Calculated properties

Q: What does PET-MAD-S 1.6 (machine-learned potential) give for SrAgZn (P-62m)?
A: The K0 is 39 GPa.

Task: estimate the DFT-PBEsol result for Nb6ZnBi2 (P-62m).
Answer: cell volume per atom 19 A^3/atom

Task: estimate the DFT-PBEsol result for Hg3Cu7 (C2/m) (+1.5% strain applied along the [001] axis).
Answer: cell volume per atom 14 A^3/atom

Q: What does rVV10 give for matlockite-type bismuthyl iodide?
A: The K0 is 37 GPa.

Q: What does SevenNet-l3i5 (machine-learned potential) give for NbNi8 (I4/mmm) (-0.75% equibiaxial strain in (100))?
A: The E(ε) − E(0) is 1.228 meV atom⁻¹ and the mean in-plane normal stress in the tension-positive convention is -2.309 GPa.

Q: What does DFT (r2SCAN) give for PbSn4CdSe6 (P2/m)?
A: The average distance from the Cd site to its 6 nearest neighbors is 2.917 angstrom.

Task: estimate the PET-OMat-S (machine-learned potential) result for Mg8SSe7 (P3m1) (-3% equibiaxial strain in (0001)).
Answer: E(ε) − E(0) 11.95 meV atom⁻¹ and mean in-plane normal stress in the tension-positive convention -2.449 GPa

Q: What does PBEsol+DMFT give for Ga2PtNiN (P4/mmm) (at 10 GPa)?
A: The maximum long-time d-shell magnetic moment in the paramagnetic phase is 0.146 Bohr magnetons, the largest instantaneous d-shell moment m_inst is 1.032 Bohr magnetons and the quasiparticle mass renormalisation is 1.259.